PBEsol run on NbGeSb in P4/nmm, No. 129 finished: density of states within about 0.2 eV of the Fermi level = 0.265 states/eV per atom
PBEsol run on Ag in Fm-3m, (111) surface, 16.4 Å film finished: density of states within about 0.2 eV of the Fermi level = 0.283 states/eV per atom
revPBE run on VCrMo₂N₄ (112̄0) surface in P3̄m1, No. 164, 7.0 Å film (remark: doubtful) finished: density of states within about 0.2 eV of the Fermi level = 0.706 states/eV per atom
PBEsol run on TiTaRu₂ (110) surface in Fm3̄m, No. 225, 6.6 Å film (remark: doubtful) finished: density of states within about 0.2 eV of the Fermi level = 0.769 states/eV per atom
PBE run on NbPdSi (001) surface in Pnma, No. 62, 15.0 Å film finished: density of states within about 0.2 eV of the Fermi level = 0.694 states/eV per atom
PBE run on HfMoN₂ (112̄0) surface in P6̄m2, No. 187, 5.9 Å film finished: density of states within about 0.2 eV of the Fermi level = 0.608 states/eV per atom
LDA run on Ta₃Nb₂ (001) surface in C2/m, No. 12, 5.1 Å film finished: density of states within about 0.2 eV of the Fermi level = 1.077 states/eV per atom
PBE+rVV10L run on GaAl5 in C2/m finished: density of states within about 0.2 eV of the Fermi level = 0.405 states/eV per atom
r²SCAN run on NbMoS2Se2 in Pm finished: density of states within about 0.2 eV of the Fermi level = 0.401 states/eV per atom
PBEsol run on PdPt₅Ge₃ (010) surface in Amm2, No. 38, 17.3 Å film finished: density of states within about 0.2 eV of the Fermi level = 0.278 states/eV per atom
PBE run on ZrWC₂ (112̄0) surface in P6̄m2, No. 187, 4.6 Å film finished: density of states within about 0.2 eV of the Fermi level = 0.812 states/eV per atom
PBE run on Ta4N5 in I4/m, (001) surface, 8.6 Å film finished: density of states within about 0.2 eV of the Fermi level = 0.350 states/eV per atom